Simulation summary

GGA-PBEsol run on CoCuO4 (cobalt copper oxide) in Cmmm, (100) face, 12.1-Å-thick slab finished: density of states within about 0.2 eV of the Fermi level = 0.754 states/eV per atom, spin polarisation near the Fermi level = -16.82 %, largest spin moment on one atom = 0.854 μB